Simulation summary

formula	space group	case	functional	remark	substitution energy [eV]
Sn₂OF₅	C2/m	Cl dopant on an O site (Cl(O)), 1 in every 4 substituted	r²SCAN+rVV10	-	4.0
Pt-Ni-Cu compound PtNi₂Cu₅	Pbam	Ag dopant on a Pt site (Ag(Pt)), 1 in every 4 substituted	DFT-r2SCAN	-	1.0
cadmium mercury zinc selenide CdHgZn₂Se₄	Pmm2	Li dopant on a Hg site (Li(Hg)), 1 in every 4 substituted	DFT-HSE06	doubtful: it includes the strain energy of another functional's geometry	-0.5
BaIr4Si4	I4/m	Al substituting for Si, 1 in 12	SevenNet-l3i5 (machine-learned potential)	-	0.3
cadmium bismuth lead oxide CdBi₂PbO₆	R3	H dopant on an O site (H(O)) (site 1 of 2), 1 in every 24 substituted	DFT-r2SCAN	-	2.9
CrSbS₃	Pnma	P dopant on a S site (P(S)) (next to 2 Cr and 1 Sb), 1 in every 24 substituted	DFT-r2SCAN	-	2.0
Sc₅TeSe₅	P-1	Br dopant on a Se site (Br(Se)) (site 3 of 3), 1 in every 15 substituted	PET-OMat-S (machine-learned potential)	-	0.6
chalcopyrite-type ZnSiP₂	-	Sb dopant on a Zn site (Sb(Zn)), 1 in every 10 substituted	r²SCAN+rVV10	doubtful: it includes the strain energy of another functional's geometry	3.9
Nb2MnPd	P4/mmm	Co substituting for Pd, 1 in 8	DFT-PBEsol	-	0.9
famatinite-type Cu₃AsSe₄	-	Co dopant on an As site (Co(As)), 1 in every 4 substituted	TM	doubtful: it includes the strain energy of another functional's geometry	0.0
Al₆PAs₅	C222	Te dopant on an As site (Te(As)) (site 1 of 3), 1 in every 10 substituted	PET-OMat-S (machine-learned potential)	-	0.7
Li₄SSe	P4/mmm	Cl dopant on a S site (Cl(S)), 1 in every 4 substituted	DFT-HSE06	doubtful: it includes the strain energy of another functional's geometry	1.8
cooperite (PtS)	-	Sn dopant on a S site (Sn(S)), 1 in every 16 substituted	SCAN+rVV10	doubtful: it includes the strain energy of another functional's geometry	3.5
hafnium tin sulfide HfSnS₄	C2/m	Sb dopant on a Sn site (Sb(Sn)), 1 in every 6 substituted	rev-vdW-DF2	doubtful: it includes the strain energy of another functional's geometry	0.5
Rh-Cu compound RhCu₂	P-3m1	Ag dopant on a Rh site (Ag(Rh)), 1 in every 9 substituted	vdW-DF	doubtful: it includes the strain energy of another functional's geometry	0.5
La-Pt-Zn compound LaPt₄Zn	F-43m	Ag dopant on a Pt site (Ag(Pt)), 1 in every 16 substituted	DFT-r2SCAN	-	0.9